Computed values

[r2SCAN meta-GGA] Ge3LaOs (I4mm): plasma energy ħω_p along a = 3.2 eV, plasma frequency ω_p along c = 4.6 eV
[r2SCAN meta-GGA] Cu4Sc3Si4 (Immm): plasma energy ħω_p along a = 3.8 eV, plasma frequency along the b axis = 3.2 eV, plasma frequency ω_p along c = 2.4 eV
[r2SCAN meta-GGA] CaP2Ru2 (I4/mmm): Drude plasma frequency = 4.2 eV, root-mean-square Fermi velocity = 0.66 ×10⁶ m/s, logarithmic average phonon frequency ω_log = 19 meV, coupling-weighted RMS phonon energy = 27 meV, λ⟨ω²⟩ = 210 meV², median phonon energy weighted by α²F(ω)/ω = 20 meV
[r2SCAN meta-GGA] Al3PdSi2Y3 (P-62m): Drude plasma frequency = 3.1 eV, root-mean-square Fermi velocity = 0.45 ×10⁶ m/s, logarithmic average phonon frequency ω_log = 21 meV, coupling-weighted RMS phonon energy = 25 meV, λ⟨ω²⟩ = 280 meV², median phonon energy weighted by α²F(ω)/ω = 21 meV
[GGA-PBEsol] CoFe4Ge2 (R-3m): spin-resolved plasma frequency (majority channel) = 3.6 eV, density of states at the Fermi energy in the majority spin channel = 0.32 per eV per atom, EPC constant λ (majority spin) = 0.35, majority-spin transport electron-phonon coupling constant = 0.33, minority-spin plasma energy = 1.9 eV, minority-spin density of states at the Fermi level = 0.21 per eV per atom
[r2SCAN meta-GGA] As2CsRu2 (I4/mmm): plasma energy ħω_p along a = 3.6 eV, plasma frequency ω_p along c = 1.4 eV
[GGA-PBEsol] CoNi7 (Fm-3m): spin-resolved plasma frequency (majority channel) = 5.2 eV, density of states at the Fermi energy in the majority spin channel = 0.16 per eV per atom, EPC constant λ (majority spin) = 0.056, majority-spin transport electron-phonon coupling constant = 0.057, minority-spin plasma energy = 3.5 eV, minority-spin density of states at the Fermi level = 1.41 per eV per atom
[r2SCAN meta-GGA] C15 HfW2 (Fd-3m): Drude plasma frequency = 4.6 eV, root-mean-square Fermi velocity = 0.64 ×10⁶ m/s, logarithmic average phonon frequency ω_log = 17 meV, coupling-weighted RMS phonon energy = 19 meV, λ⟨ω²⟩ = 68 meV², median phonon energy weighted by α²F(ω)/ω = 18 meV